GW (G0W0 from PBE) run on trigonal GeSi₂ [P3m1], -1% uniaxial strain along [0001] finished: calculated smallest direct gap = 1.586 eV
GW (G0W0 from PBE) run on orthorhombic GeHfO₄ [Cmmm] finished: calculated smallest direct gap = 3.274 eV
PBEsol run on Mg4SSe3 [Pm] finished: calculated smallest direct gap = 2.668 eV
HSE06@PBE run on In2GaAlN4 [P3m1], +1% biaxial strain in the (0001) plane finished: calculated smallest direct gap = 1.530 eV
B3LYP run on orthorhombic barium titanate finished: calculated smallest direct gap = 4.352 eV [measured: BaTiO3 (P4mm): smallest direct gap = 3.05 eV (298 K, optical absorption)]
LDA run on rhombohedral Mg₅STe₄ [R3m] finished: calculated smallest direct gap = 1.841 eV
PBEsol run on In2SbF, sheet finished: calculated smallest direct gap = 0.680 eV
PBEsol run on orthorhombic TaVO₅ [Cmcm], at 2 GPa finished: calculated smallest direct gap = 1.199 eV